First-principles data

amorphous HfO2 with 6.7 OH/nm², dimethylbis(methylcyclopentadienyl)hafnium adsorbed on a full inhibitor layer of acetylacetone (enol) (bound by Hacac + OH* → C5H7O2* + H2O; 3.3 per nm²), less one molecule per cell,, slab cell with a surface area of 1.19 nm² by transition-state theory on rev-vdW-DF2//r²SCAN+rVV10 (remark: not checked against measurements; one patch of a glass that a learned potential made; with estimated vibrations) -> log10 of the rate constant of molecular desorption in s⁻¹ (150 °C) 12.2
Ru(0001) + (2×2)-O_hcp at θ = 1/4, tetrakis(dimethylamido)hafnium adsorbed on a full inhibitor layer of aniline (bound by aniline → C6H6N* + ½ H2; 4.0 per nm²), slab cell with a surface area of 1.76 nm² by transition-state theory on r²SCAN+rVV10 (remark: not checked against measurements; with estimated vibrations) -> log10 of the rate constant of molecular desorption in s⁻¹ (150 °C) 11.9
(0001) surface of wurtzite CoO bearing 5.7 bridging OH groups per square nanometre, representing cobalt native oxide, H2 adsorbed on a full inhibitor layer of bis(dimethylamino)dimethylsilane (bound by SiMe2(NMe2)2 + H* → SiC4H12N* + C2H7N; 2.8 per nm²), slab cell with a surface area of 1.40 nm² by transition-state theory on HSE06-D3(BJ)//r²SCAN+rVV10 (remark: r2SCAN+rVV10 missed its lab check on layers' densities and losses) -> log10 of the rate constant of molecular desorption in s⁻¹ (150 °C) 11.8, log10 of the rate constant of molecular desorption in s⁻¹ (250 °C) 11.8, log10 of the rate constant of molecular desorption in s⁻¹ (350 °C) 11.8, log10 of the rate constant of molecular desorption in s⁻¹ (450 °C) 11.7
OH/H-terminated Si(100)-(2×1) (one of each per dimer, all OH on the same side of the dimer row), HfCl4 adsorbed on a full inhibitor layer of (dimethylamino)trimethylsilane (bound by SiMe3(NMe2) + H* → SiC3H9* + C2H7N; 3.4 per nm²), slab cell with a surface area of 1.18 nm² by transition-state theory on optB88-vdW//r²SCAN+rVV10 (remark: not checked against measurements; with estimated vibrations) -> log10 of the rate constant of molecular desorption in s⁻¹ (150 °C) 12.7
amorphous Si3N4 with 4.3 NH2 and 4.3 NH per nm², tetrakis(dimethylamido)hafnium adsorbed on a full inhibitor layer of octylphosphonic acid (bound by OctPO3H2 + NH2* → PC8H18O3* + NH3; 4.3 per nm²), 1.16 nm² cell by transition-state theory on optB88-vdW//r²SCAN+rVV10 (remark: not checked against measurements; one patch of a glass that a learned potential made; the slab has a lower form; with estimated vibrations) -> log10 of the rate constant of molecular desorption in s⁻¹ (150 °C) 10.2, log10 of the rate constant of molecular desorption in s⁻¹ (250 °C) 11.9, log10 of the rate constant of molecular desorption in s⁻¹ (350 °C) 13.0
bare Cu(111) surface, HfCl4 adsorbed on a full inhibitor layer of butanoic acid (bound by nPrCOOH → C4H7O2* + ½ H2; 6.1 per nm²), slab cell with a surface area of 1.48 nm² by transition-state theory on optB88-vdW//r²SCAN+rVV10 (remark: not checked against measurements; with estimated vibrations) -> log10 of the rate constant of molecular desorption in s⁻¹ (150 °C) 11.8, log10 of the rate constant of molecular desorption in s⁻¹ (250 °C) 12.7
bare W(110), (diisopropylamino)silane adsorbed on a full inhibitor layer of butanethiol (bound by BuSH → C4H9S* + ½ H2; 6.1 per nm²), less one molecule per cell,, 1.48 nm² cell by transition-state theory on optB88-vdW//r²SCAN+rVV10 (remark: not checked against measurements; the reference layer relaxed to a lower form; with estimated vibrations) -> log10 of the rate constant of molecular desorption in s⁻¹ (150 °C) 10.8, log10 of the rate constant of molecular desorption in s⁻¹ (250 °C) 12.1, log10 of the rate constant of molecular desorption in s⁻¹ (350 °C) 13.0
amorphous MoO3 with 4.1 OH per nm² (a model of molybdenum's native oxide), carrying the product of Ru(PhEt)(Et-chd) → Ru(PhEt)* + Et-chd, H2 adsorbed, slab cell with a surface area of 1.46 nm² by transition-state theory on HSE06-D3(BJ)//r²SCAN+rVV10 (remark: not checked against measurements; a structure isn't fully relaxed; includes a rearrangement of the surface; its electronic state is in doubt; one patch of a glass that a learned potential made; the precursor's own reaction is doubtful) -> log10 of the rate constant of molecular desorption in s⁻¹ (150 °C) 8.2, log10 of the rate constant of molecular desorption in s⁻¹ (250 °C) 9.7, log10 of the rate constant of molecular desorption in s⁻¹ (350 °C) 10.7, log10 of the rate constant of molecular desorption in s⁻¹ (450 °C) 11.5
TiN(111) + 1 ML O (next-layer N sites) + 1/3 ML H (on O), tetrakis(tert-butoxo)hafnium adsorbed, slab cell with a surface area of 1.62 nm² by transition-state theory on rev-vdW-DF2//r²SCAN+rVV10 (remark: not checked against measurements; a lower, reacted state exists) -> log10 of the rate constant of molecular desorption in s⁻¹ (150 °C) 11.6
methylated amorphous SiO2 with 2.8 × 10¹⁴ Si-CH3/cm² and 1.4 × 10¹⁴ OH/cm² (SiOCH model), tricarbonyl(trimethylenemethane)ruthenium adsorbed on a full inhibitor layer of (tert-butyl)(dimethylamino)dimethylsilane (bound by SiMe2(tBu)(NMe2) + H* → SiC6H15* + C2H7N; 0.7 per nm²), slab cell with a surface area of 1.45 nm² by transition-state theory on ωB97M-V//r²SCAN+rVV10 (remark: not checked against measurements; one patch of a glass that a learned potential made; the slab may have a lower form; with estimated vibrations) -> log10 of the rate constant of molecular desorption in s⁻¹ (150 °C) 11.4, log10 of the rate constant of molecular desorption in s⁻¹ (250 °C) 12.6
H-terminated Ge(100)-(2×1), one H per surface dimer atom, aniline adsorbed, slab cell with a surface area of 1.28 nm² by transition-state theory on HSE06-D3(BJ)//r²SCAN+rVV10 (remark: not checked against measurements) -> log10 of the rate constant of molecular desorption in s⁻¹ (150 °C) 11.4, log10 of the rate constant of molecular desorption in s⁻¹ (250 °C) 12.3, log10 of the rate constant of molecular desorption in s⁻¹ (350 °C) 12.9
Cu2O(100) with 5.6 bridging OH per nm² (a model of copper's native oxide), carrying the product of O-H* + RuCpEt(CO)2 → O-RuEt(CO)2* + CpH, H2 adsorbed, slab cell with a surface area of 1.43 nm² by transition-state theory on HSE06-D3(BJ)//r²SCAN+rVV10 (remark: not checked against measurements; the precursor's own reaction is doubtful) -> log10 of the rate constant of molecular desorption in s⁻¹ (150 °C) 12.9, log10 of the rate constant of molecular desorption in s⁻¹ (250 °C) 12.9, log10 of the rate constant of molecular desorption in s⁻¹ (350 °C) 12.9, log10 of the rate constant of molecular desorption in s⁻¹ (450 °C) 12.8
amorphous WO3 with 4.1 OH per nm² (a model of tungsten's native oxide), carrying the product of O-H* + MoCp2H2 → O-MoH2(C5H5)* + CpH, H2 adsorbed, slab cell with a surface area of 1.46 nm² by transition-state theory on optB88-vdW//r²SCAN+rVV10 (remark: not checked against measurements; one patch of a glass that a learned potential made) -> log10 of the rate constant of molecular desorption in s⁻¹ (450 °C) 13.2
Si0.5Ge0.5(100)-(2×1), with one H on each dimer atom, MoO2Cl2 adsorbed, 1.22 nm² cell by transition-state theory on HSE06-D3(BJ)//r²SCAN+rVV10 (remark: not checked against measurements; one random arrangement of the alloy) -> log10 of the rate constant of molecular desorption in s⁻¹ (150 °C) 9.9, log10 of the rate constant of molecular desorption in s⁻¹ (250 °C) 11.2, log10 of the rate constant of molecular desorption in s⁻¹ (350 °C) 12.0, log10 of the rate constant of molecular desorption in s⁻¹ (450 °C) 12.6
bare Pt(111) surface, HfCl4 adsorbed on a full inhibitor layer of trimethoxy(propyl)silane (bound by Si(nPr)(OMe)3 → SiC6H15O3* + ½ H2; 1.8 per nm²), slab cell with a surface area of 1.67 nm² by transition-state theory on rev-vdW-DF2//r²SCAN+rVV10 (remark: not checked against measurements; with estimated vibrations) -> log10 of the rate constant of molecular desorption in s⁻¹ (150 °C) 4.5, log10 of the rate constant of molecular desorption in s⁻¹ (250 °C) 6.9, log10 of the rate constant of molecular desorption in s⁻¹ (350 °C) 8.5
amorphous Ta2O5 surface of 4.7 OH/nm² carrying the O-MoOF3* product of the MoOF4 step O-H* + MoOF4 → O-MoOF3* + HF, H2 adsorbed, slab cell with a surface area of 1.27 nm² by transition-state theory on ωB97M-V//r²SCAN+rVV10 (remark: not checked against measurements; one patch of a glass that a learned potential made; the precursor's own reaction is doubtful; the slab has a lower form) -> log10 of the rate constant of molecular desorption in s⁻¹ (150 °C) 12.2, log10 of the rate constant of molecular desorption in s⁻¹ (250 °C) 12.2, log10 of the rate constant of molecular desorption in s⁻¹ (350 °C) 12.2, log10 of the rate constant of molecular desorption in s⁻¹ (450 °C) 12.2
OH-terminated hexagonal La2O3(0001) at a coverage of 10.0 OH nm⁻², tricarbonyl(trimethylenemethane)ruthenium adsorbed on a full inhibitor layer of butanethiol (bound by BuSH + OH* → C4H9S* + H2O; 5.8 per nm²), less one molecule per cell,, slab cell with a surface area of 1.20 nm² by transition-state theory on rev-vdW-DF2//r²SCAN+rVV10 (remark: not checked against measurements; the slab has a lower form; the surface has many forms, and lower ones may exist; with estimated vibrations) -> log10 of the rate constant of molecular desorption in s⁻¹ (150 °C) 12.0
amorphous InGaZnO4 with 6.9 OH/nm², tricarbonyl(trimethylenemethane)ruthenium adsorbed on a full inhibitor layer of aniline (bound by aniline + OH* → C6H6N* + H2O; 4.3 per nm²), less one molecule per cell,, slab cell with a surface area of 1.16 nm² by transition-state theory on rev-vdW-DF2//r²SCAN+rVV10 (remark: not checked against measurements; one patch of a glass that a learned potential made; the slab has a lower form; with estimated vibrations) -> log10 of the rate constant of molecular desorption in s⁻¹ (150 °C) 12.1
AlN(0001), with NH2 on three in four of the top Al atoms and NH3 on the rest, carrying the product of N-H* + RuCp2 → N-Ru(C5H5)* + CpH, H2 adsorbed, slab cell with a surface area of 1.00 nm² by transition-state theory on HSE06-D3(BJ)//r²SCAN+rVV10 (remark: not checked against measurements; the polar slab has an unscreened field; the reference surface relaxed to a lower form) -> log10 of the rate constant of molecular desorption in s⁻¹ (150 °C) 12.6, log10 of the rate constant of molecular desorption in s⁻¹ (250 °C) 12.6, log10 of the rate constant of molecular desorption in s⁻¹ (350 °C) 12.6, log10 of the rate constant of molecular desorption in s⁻¹ (450 °C) 12.5
SiC (4H polytype, (0001) surface, one H bound to each top Si), tetrakis(tert-butoxo)hafnium adsorbed, slab cell with a surface area of 1.56 nm² by transition-state theory on ωB97M-V//r²SCAN+rVV10 (remark: not checked against measurements; on the hexagonally stacked one of this polytype's two terraces) -> log10 of the rate constant of molecular desorption in s⁻¹ (150 °C) 9.5, log10 of the rate constant of molecular desorption in s⁻¹ (250 °C) 11.3, log10 of the rate constant of molecular desorption in s⁻¹ (350 °C) 12.5
Mo(110) with a (2×1) overlayer of 0.5 ML O in threefold hollow sites, MoO2Cl2 adsorbed on a full inhibitor layer of butanethiol (bound by BuSH → C4H9S* + ½ H2; 5.0 per nm²), less one molecule per cell,, slab cell with a surface area of 1.82 nm² by transition-state theory on rev-vdW-DF2//r²SCAN+rVV10 (remark: not checked against measurements; the reference layer relaxed to a lower form; with estimated vibrations) -> log10 of the rate constant of molecular desorption in s⁻¹ (250 °C) 12.4